HSE06 (VASP, unrelaxed, k points: 2) predicts that the P impurity occupying Si site 2 in the amorphous Ti0.50Si0.50 contact film on Si (sample 8, neighbouring atoms: 2 Ti and 4 Si) has an impurity segregation energy from the bulk of -0.28 eV and an electron injection barrier shift of -0.140 eV.